DFT results

| Formula | Symmetry | Theory | Remark | Computed bandgap [eV] |
|---|---|---|---|---|
| cubic Ba3PbF8 | Pm-3m, No. 221 | GGA-PBE | - | 5.43 |
| orthorhombic CrAl2N3 | Pmmn, No. 59 | GGA-PBE | not the ground state | 0.00 |